Simulation summary

Formula	Symmetry	System	Functional	Result
As1 N9	P21/c	(12-1) surface	r2SCAN+rVV10	surface energy per unit area 0.2 J/m²
Mg2 Te3 Zn1	Cc	neutral missing Mg atom (VMg), Mg-rich conditions	r2SCAN+rVV10	E_form 4.1 eV
Cd1 Hf1	P4/nmm	-	r2SCAN	particle elongation (Gibbs–Wulff construction) 1; flatness of the Wulff construction 1.41; Wulff area fraction of the main facet family 38 %; area-averaged γ of the equilibrium crystal shape (ECS) 1.36 J/m²; 5 nm particle formation energy 0.138 eV/atom; Wulff shape sphericity Ψ 0.93
Cd7 Hg8 Mo1 S8 Te8	P1	-	r2SCAN+rVV10	magnetization M 0.0 Bohr magnetons per atom